Calculated properties

Task: estimate the rev-vdW-DF2 result for the reaction Ti(CH3CH(CH2)CH3)(N(CH3)2)2Cl* + H* → Ti(N(CH3)2)2Cl* + CH3CH(CH3)CH3* on Al-terminated Al3Ti(110).
Answer: d_TS(Ti-C), breaking bond 2.30 Å, C-H bond length in the transition state (forming bond) 1.56 Å, ν‡ (magnitude of the imaginary frequency, fixed slab) 927 cm-1, q_Bader(ads) at the TS -1.56 e and ZPE difference between transition state and initial state -0.02 eV

Task: estimate the rev-vdW-DF2 result for Ti(CH3C(CH2)CH3)F3* → TiF3* + CH3C(CH2)CH3* on the Al-terminated γ-TiAl(110) surface.
Answer: d_TS(Ti-C), breaking bond 3.88 Å, ν‡ (magnitude of the imaginary frequency, fixed slab) 26 cm-1, q_Bader(ads) at the TS -2.76 e and ZPE difference between transition state and initial state -0.05 eV